Computed values

| Formula | Case | Functional | Total net spin on hafnium atoms [electrons] | Total net spin on oxygen atoms [electrons] | Total net spin on tantalum atoms [electrons] | Total net spin on yttrium atoms [electrons] |
|---|---|---|---|---|---|---|
| m-HfO2 | Ta-Y pair (TaHf–YHf), charge +1, spin 1/2, about C1 symmetry | DD-PBE0 on HSE06 geometries | -0.03 | 1.04 | 0.00 | 0.00 |